Formula; Method; Remark; hop frequency per pathway in the easiest direction at 25 °C [s⁻¹]; hop frequency per pathway in the easiest direction at 100 °C [s⁻¹]; hop frequency per pathway in the easiest direction at 250 °C [s⁻¹]; hop frequency per pathway in the easiest direction at 400 °C [s⁻¹]
single Mo adatom on monolayer h-BN; transition-state theory on PBEsol; "the same calculation in r2SCAN+rVV10 missed its lab check on barriers; the search for paths was incomplete; the prefactor is assumed, and may be tenfold off; only a scale, as the barrier is under 3 kT"; 5.7e+12; 7.3e+12; 1e+13; 1.4e+13